formula & symmetry & system & method & result \\
\hline
Sc$_3$GeSe$_2$ & Immm & - & r²SCAN & phonon-limited resistivity at 300 K along the best direction in r2SCAN, with any correction for spin-orbit coupling 17.52 μΩ cm \\
Nb$_5$TiC$_5$ & Cm & spin-orbit: if heavy & r²SCAN & phonon-limited resistivity at 300 K along the best direction in r2SCAN, with any correction for spin-orbit coupling 25.02 μΩ cm; ratio of the highest to the lowest resistivity by direction in r2SCAN, with any correction for spin-orbit coupling 1.33; phonon-limited resistivity at 77 K by Ziman's formula in r2SCAN, with any correction for spin-orbit coupling 2.23 μΩ cm; rise of the phonon-limited resistivity with temperature at 300 K in r2SCAN, with any correction for spin-orbit coupling 0.461 % per K; Drude lifetime of the electrons at 300 K in r2SCAN, with any correction for spin-orbit coupling 14.1 fs; plasma energy in r2SCAN, with any correction for spin-orbit coupling 3.46 eV \\